{"compound": "GeO2", "space_group": "Pna21", "system": "(100) surface, 5.2 Å film", "method": "HSE06", "mean nearest-neighbour distance [Å]": 1.737, "film thickness measured between the outermost atomic centers [Å]": 2.961, "smallest interatomic separation [Å]": 1.720}
{"compound": "MgAgCu2", "space_group": "I-4m2", "system": "(100) surface, 7.7 Å film", "method": "r2SCAN", "mean nearest-neighbour distance [Å]": 2.643, "film thickness measured between the outermost atomic centers [Å]": 6.096, "smallest interatomic separation [Å]": 2.601}
{"compound": "monoclinic Au3Ag2Sn2", "space_group": "C2/m", "system": "(100) surface, 9.9 Å slab", "method": "PBEsol", "mean nearest-neighbour distance [Å]": 2.763, "film thickness measured between the outermost atomic centers [Å]": 8.744, "smallest interatomic separation [Å]": 2.725}
{"compound": "YIr2GaSi", "space_group": "P4/nmm", "system": "(100) surface, 4.1 Å film", "method": "r2SCAN", "mean nearest-neighbour distance [Å]": 2.473, "film thickness measured between the outermost atomic centers [Å]": 2.397, "smallest interatomic separation [Å]": 2.323}
{"compound": "monoclinic LiPoO2Br", "space_group": "P21/m", "system": "(001) surface, 14.3 Å slab", "method": "HSE06", "mean nearest-neighbour distance [Å]": 2.140, "film thickness measured between the outermost atomic centers [Å]": 13.03, "smallest interatomic separation [Å]": 1.889}
{"compound": "ZrTiSe2Te2", "space_group": "Pm", "system": "sheet, 1 layer", "method": "r²SCAN+D3(BJ)", "mean nearest-neighbour distance [Å]": 2.663, "thickness excluding van der Waals radii [Å]": 3.712, "lattice parameter a [Å]": 3.761, "b lattice parameter [Å]": 13.08}
{"compound": "orthorhombic CoNi2B", "space_group": "Cmcm", "system": "(110) surface, 10.3 Å slab", "method": "PBEsol", "mean nearest-neighbour distance [Å]": 1.983, "film thickness measured between the outermost atomic centers [Å]": 9.435, "smallest interatomic separation [Å]": 1.896}
{"compound": "orthorhombic CsPbBr3", "space_group": "Cmcm", "system": "(100) surface, 4.5 Å slab", "method": "HSE06", "mean nearest-neighbour distance [Å]": 2.985, "film thickness measured between the outermost atomic centers [Å]": 2.945, "smallest interatomic separation [Å]": 2.758}
{"compound": "D03 Ta3W", "system": "(110) surface, 6.9 Å slab", "method": "r2SCAN", "mean nearest-neighbour distance [Å]": 2.768, "film thickness measured between the outermost atomic centers [Å]": 4.641, "smallest interatomic separation [Å]": 2.731}
{"compound": "CdCl2-type CoCl2", "space_group": "R-3m", "system": "sheet, 1 layer", "method": "r²SCAN+rVV10", "mean nearest-neighbour distance [Å]": 2.427, "thickness excluding van der Waals radii [Å]": 2.662, "lattice parameter a [Å]": 3.516}
{"compound": "Cs2IrClBr5", "space_group": "I4mm", "system": "(100) surface, 7.4 Å film", "method": "r2SCAN", "mean nearest-neighbour distance [Å]": 2.705, "film thickness measured between the outermost atomic centers [Å]": 7.062, "smallest interatomic separation [Å]": 2.350}
{"compound": "tetragonal ordered NbW0.2Mo0.8", "space_group": "P4/mmm", "system": "(101) surface, 12.5 Å slab", "method": "r2SCAN", "mean nearest-neighbour distance [Å]": 2.694, "film thickness measured between the outermost atomic centers [Å]": 11.73, "smallest interatomic separation [Å]": 2.564}
{"compound": "monoclinic Y4CuIn", "space_group": "P21/m", "system": "(001) surface, 8.4 Å slab", "method": "r2SCAN", "mean nearest-neighbour distance [Å]": 2.873, "film thickness measured between the outermost atomic centers [Å]": 6.839, "smallest interatomic separation [Å]": 2.734}
{"compound": "tetragonal Li2AcBS4", "space_group": "I-42m", "system": "(100) surface, 9.5 Å slab", "method": "HSE06", "mean nearest-neighbour distance [Å]": 2.179, "film thickness measured between the outermost atomic centers [Å]": 8.876, "smallest interatomic separation [Å]": 1.921}
{"compound": "tetragonal RbMgSb", "space_group": "P4/nmm", "system": "(100) surface, 17.0 Å slab", "method": "HSE06", "mean nearest-neighbour distance [Å]": 3.139, "film thickness measured between the outermost atomic centers [Å]": 14.99, "smallest interatomic separation [Å]": 2.767}
{"compound": "orthorhombic BaO6Cl2", "space_group": "Fdd2", "system": "(010) surface, 13.3 Å slab", "method": "HSE06", "mean nearest-neighbour distance [Å]": 1.615, "film thickness measured between the outermost atomic centers [Å]": 13.06, "smallest interatomic separation [Å]": 1.459}
{"compound": "Sr2Pd2Ga", "space_group": "Fdd2", "system": "(100) surface, 10.1 Å film", "method": "PBEsol", "mean nearest-neighbour distance [Å]": 2.718, "film thickness measured between the outermost atomic centers [Å]": 9.503, "smallest interatomic separation [Å]": 2.465}
{"compound": "rhombohedral ordered W1.5Mo1.5Al", "space_group": "R32", "system": "(10-10) surface, 10.1 Å slab", "method": "r2SCAN", "mean nearest-neighbour distance [Å]": 2.536, "film thickness measured between the outermost atomic centers [Å]": 8.677, "smallest interatomic separation [Å]": 2.440}
{"compound": "trigonal MgCd2HgTe4", "space_group": "P3m1", "system": "(11-20) surface, 6.9 Å slab", "method": "HSE06", "mean nearest-neighbour distance [Å]": 2.769, "film thickness measured between the outermost atomic centers [Å]": 4.986, "smallest interatomic separation [Å]": 2.728}
{"compound": "tetragonal MnCoGa", "space_group": "I4mm", "system": "(100) surface, 5.9 Å slab", "method": "PBEsol", "mean nearest-neighbour distance [Å]": 2.394, "film thickness measured between the outermost atomic centers [Å]": 4.498, "smallest interatomic separation [Å]": 2.317}
{"compound": "rhombohedral Mg2YPd4Al", "space_group": "R-3m", "system": "(11-20) surface, 9.0 Å slab", "method": "r2SCAN", "mean nearest-neighbour distance [Å]": 2.642, "film thickness measured between the outermost atomic centers [Å]": 7.115, "smallest interatomic separation [Å]": 2.578}
{"compound": "tetragonal OsAl2", "space_group": "I4/mmm", "system": "(001) surface, 16.6 Å slab", "method": "r2SCAN", "mean nearest-neighbour distance [Å]": 2.597, "film thickness measured between the outermost atomic centers [Å]": 15.08, "smallest interatomic separation [Å]": 2.579}
{"compound": "Zr2TiS6", "space_group": "C2/m", "system": "sheet, 1 layer", "method": "HSE06+D3", "mean nearest-neighbour distance [Å]": 2.478, "thickness excluding van der Waals radii [Å]": 2.950, "lattice parameter a [Å]": 3.583, "b lattice parameter [Å]": 18.60}
{"compound": "Pd5Cu4", "space_group": "I4/mmm", "system": "(101) surface, 6.7 Å film", "method": "r2SCAN", "mean nearest-neighbour distance [Å]": 2.526, "film thickness measured between the outermost atomic centers [Å]": 5.270, "smallest interatomic separation [Å]": 2.498}
{"compound": "tetragonal Sr8Ag", "space_group": "I4/mmm", "system": "(001) surface, 4.4 Å slab", "method": "r2SCAN", "mean nearest-neighbour distance [Å]": 3.654, "film thickness measured between the outermost atomic centers [Å]": 2.719, "smallest interatomic separation [Å]": 3.255}
{"compound": "trigonal Ta4Al2CN", "space_group": "P-3m1", "system": "(11-20) surface, 6.0 Å slab", "method": "r2SCAN", "mean nearest-neighbour distance [Å]": 2.240, "film thickness measured between the outermost atomic centers [Å]": 4.578, "smallest interatomic separation [Å]": 2.011}
{"compound": "PbCdOCl2", "space_group": "P21/c", "system": "(010) surface, 12.0 Å film", "method": "HSE06", "mean nearest-neighbour distance [Å]": 2.349, "film thickness measured between the outermost atomic centers [Å]": 12.04, "smallest interatomic separation [Å]": 2.209}
{"compound": "Sr2IrO3", "space_group": "Immm", "system": "(100) surface, 7.3 Å film", "method": "r2SCAN", "mean nearest-neighbour distance [Å]": 2.128, "film thickness measured between the outermost atomic centers [Å]": 5.307, "smallest interatomic separation [Å]": 1.914}
{"compound": "monoclinic W5Mo", "space_group": "C2/m", "system": "(110) surface, 12.0 Å slab", "method": "r2SCAN", "mean nearest-neighbour distance [Å]": 2.657, "film thickness measured between the outermost atomic centers [Å]": 10.61, "smallest interatomic separation [Å]": 2.563}
{"compound": "Ag2Cu3Al", "system": "(001) film, approximately 13 Å thick, indexed in the ordered unit cell, with Co on the outermost Ag sites", "method": "PBEsol", "mean nearest-neighbour distance [Å]": 2.494, "thickness excluding van der Waals radii [Å]": 10.55, "d_NN between a substituted site and the rest of the film [Å]": 2.417}
{"compound": "MnFe3", "space_group": "P4/mmm", "system": "(110) surface, 7.8 Å film", "method": "PBEsol", "mean nearest-neighbour distance [Å]": 2.384, "film thickness measured between the outermost atomic centers [Å]": 5.825, "smallest interatomic separation [Å]": 2.377}
{"compound": "tetragonal Fe2CuAl3", "space_group": "P4/mmm", "system": "(110) surface, 4.1 Å slab", "method": "PBEsol", "mean nearest-neighbour distance [Å]": 2.476, "film thickness measured between the outermost atomic centers [Å]": 2.880, "smallest interatomic separation [Å]": 2.465}